First-principles data

Crystal & Case & Method & Shortest Mo-Ru distance [Å] & Bader charge of the Mo solute [e] & Expansion normal to the boundary, relative to the clean one [Å] \\
\hline
Mo solute at the (11-23)[1-100] STGB in hcp Ru & substituting for Ru, 3.63 solute atoms per nm² & r2SCAN & 2.64 & 0.82 & 0.04 \\